DFT results

r²SCAN predicts that Sr2Ca2In2N (space group I41/amd, No. 141) has a wavelength of the reflectance dip of 550 nm and a reflectivity at the dip of 43 %.

r2SCAN+U predicts that LiVO(CO3) (space group P21/c, No. 14) has a V atomic magnetic moment μ(V) of 1.53 μ_B.

r²SCAN predicts that Y3AuGa3 (space group C2/m, No. 12) has an elastic constant C46 of 5.5 GPa.

r²SCAN gives Pr3Si2 (space group P4/mbm) a K_0 of 65 GPa.

r²SCAN gives Ta4CuGaC2 (space group P-6m2, No. 187) a wavelength of the reflectance dip of 440 nm and a reflectivity at the dip of 43 %.

r2SCAN shifted to the HSE06 gap gives Sr3Sc2O6 (space group I4/mmm, No. 139) an energy at which direct absorption first reaches 1 per micrometre of 4.93 eV, a calculated offset of the absorption onset above the band gap of 0.88 eV, an energy at which direct absorption first reaches 10 per micrometre of 5.94 eV, an α at 589 nm (direct transitions only) of 0.00 per μm and an ideal PCE at 0.5 μm absorber thickness (direct transitions only) of 0.0 %.

r²SCAN gives Ag2AuGeS4 (space group I-42m, No. 121) an average volume per atom of 22.2 Å³/atom.

r²SCAN gives TiIn2 (space group Cmmm, No. 65) an EFG V_zz (Ti) of 1.64 ×10²¹ V/m², a Ti quadrupolar asymmetry parameter η_Q of 0.63, a Ti quadrupolar coupling constant C_Q (absolute value) of 9.80 MHz and a highest NQR transition frequency for Ti of 2.01 MHz.

r²SCAN predicts that CaLa2Mg6 (space group P6/mmm, No. 191) has a plasma frequency ω_p of 3.52 eV, an RMS Fermi velocity of 4.40 ×10⁵ m/s, a resistivity–mean free path product (ρλ) of 18.5 ×10⁻¹⁶ Ω m², a lowest free-carrier plasma energy of 3.07 eV, a maximum plasma frequency of 4.29 eV and a ρλ along the most favorable axis of 12.4 ×10⁻¹⁶ Ω m².

r²SCAN predicts that GdCo9Si4 (space group I4/mcm, No. 140) has a DOS at the Fermi level of 0.36 per eV per atom.

r2SCAN+rVV10 gives Hg2SnS2Br2 (space group P21/c, No. 14) a hole eff. mass (b direction) of 1.2 m₀, an effective hole mass along a direction tilted 15° from the normal to the b–c plane of 1.9 m₀ and a m_h at 15° to [001] of 3.7 m₀.

r²SCAN predicts that Y5HfP6 (space group C2/m, No. 12) has an elastic constant C11 of 189 GPa, an elastic constant C12 of 47.2 GPa, an elastic constant C13 of 61.2 GPa, an elastic constant C22 of 190 GPa, an elastic constant C23 of 61.9 GPa and an elastic constant C33 of 175 GPa.

r2SCAN+U shifted to the HSE06 gap predicts that TbCrO4 (terbium chromate(V)) (space group I4122, No. 98) has an ordinary index n_o at 589 nm (E ⊥ c) of 2.43 and a refractive index at 589 nm for light polarized along c of 2.61.

r²SCAN gives KNa6Au4 (space group P-6m2, No. 187) a plasma frequency ω_p of 3.21 eV, an RMS Fermi velocity of 5.11 ×10⁵ m/s, a resistivity–mean free path product (ρλ) of 26.0 ×10⁻¹⁶ Ω m², a lowest free-carrier plasma energy of 3.08 eV, a maximum plasma frequency of 3.27 eV and a ρλ along the most favorable axis of 25.9 ×10⁻¹⁶ Ω m².

r2SCAN+rVV10 gives Bi3B5O12 (space group Pnma, No. 62) a ΔE_hull of 16 meV/atom, a cohesive energy (E_coh) of 5.86 eV per atom, a crystal density of 6.25 g cm⁻³ and a heat of formation with spin-orbit effects included of -2.125 eV per atom.

r²SCAN predicts that YPd6Ge4 (space group P-6m2, No. 187) has an EFG V_zz (Y) of -4.34 ×10²¹ V/m² and an Y quadrupolar asymmetry parameter η_Q of 0.00.

r2SCAN shifted to the HSE06 gap gives Ra2Cu2O3 (space group C2/m, No. 12) a refractive index at 589 nm normal to the ab plane of 2.01, a refractive index at 589 nm for light polarized along b of 2.02 and a n (E ∥ a, λ = 589 nm) of 2.04.

r²SCAN gives CaCr2Se4 (space group P2/m, No. 10) a ΔE_hull of 32 meV/atom, a cohesive energy (E_coh) of 3.97 eV per atom and a crystal density of 4.77 g cm⁻³.

r²SCAN gives BaCa2LaRu (space group P4/mmm, No. 123) a ruthenium 4d occupation number per atom of 7.8 and an occupied Ru 4d band center relative to the Fermi level of -1.74 eV.

r2SCAN+rVV10 predicts that C8H7F3O6PbS (space group P-1, No. 2) has an electron effective mass m_n* (density of states) of 4.0 m₀, an effective DOS N_c (T = 300 K) of 2e+20 per cm³, a splitting between the lowest and second-lowest conduction bands of 0.02 eV, a m_h* of 10 m₀, a density-of-states mass m_d* for holes of 8.3 m₀ and an effective DOS N_v (T = 300 K) of 6e+20 per cm³.

r²SCAN gives KLiBiF6 (space group P-31c, No. 163) a mean K Bader volume of 20.8 Å^3, a mean Li Bader volume of 3.0 Å^3, a mean Bi Bader volume of 15.0 Å^3 and a mean F Bader volume of 17.6 Å^3.

r²SCAN gives MnIrCuGa (space group F-43m, No. 216) a gallium 4s occupation number per atom of 1.2, an occupied Ga 4s band center relative to the Fermi level of -7.76 eV, a gallium 4p occupation number per atom of 2.7 and an occupied Ga 4p band center relative to the Fermi level of -4.29 eV.

r2SCAN+U gives BaCoPaO5 (space group C2/c, No. 15) an average volume per atom of 16.6 Å³/atom.

r²SCAN gives Ta4Co3 (space group P6/mmm, No. 191) a relative change in magnetic moment per unit volumetric strain, (dM/M)/(dV/V) of 3.43 and a K of 216 GPa.

r²SCAN predicts that Nb2B3 (space group Cmcm, No. 63) has an elastic constant C11 of 493 GPa, an elastic constant C12 of 170 GPa, an elastic constant C13 of 167 GPa, an elastic constant C22 of 571 GPa, an elastic constant C23 of 130 GPa and an elastic constant C33 of 594 GPa.

r²SCAN gives HfO(SO4) (hafnium oxysulfate) (space group C2/c, No. 15) a formation energy per atom of -2.41 eV per atom.

r2SCAN + SOC predicts that KLiCrO4 (space group Pna21, No. 33) has a VB spin splitting of 0.00 meV and an energy separation of the spin-split conduction bands of 0.00 meV.

r²SCAN predicts that Pd4Pt5Cu (space group P4/mmm) has a d_NN(Pt–Cu) of 2.64 angstrom, a closest Pd–Pd contact distance of 2.76 angstrom and a closest Pt–Pt contact distance of 2.76 angstrom.

r²SCAN predicts that HfCoIrZn (space group F-43m) has an average volume per atom of 14.7 Å³/atom.

r²SCAN gives MgNiP (space group Pnma, No. 62) a plasma frequency ω_p of 3.89 eV, an RMS Fermi velocity of 4.28 ×10⁵ m/s, a resistivity–mean free path product (ρλ) of 14.6 ×10⁻¹⁶ Ω m², a lowest free-carrier plasma energy of 2.39 eV, a maximum plasma frequency of 5.33 eV and a ρλ along the most favorable axis of 7.58 ×10⁻¹⁶ Ω m².

HSE06 predicts that CaMnCoP2 (space group I-4m2) has a calculated band gap in one spin channel of 0.74 eV.

r²SCAN predicts that BaSrRuO4 (space group I4mm, No. 107) has an optical absorption per unit volume of a small spherical particle in water between 400 and 700 nm of 6.9 μm²/μm³ and an optical absorption per unit volume of a small spherical particle in water between 700 and 1350 nm of 12 μm²/μm³.